DFT results

Compound	Space group	Theory	Atomic volume [Å^3/atom]
Gd2CoAl4Ge2	I4/mmm, tetragonal	r2SCAN	19
TiGeO3	R-3	r2SCAN	15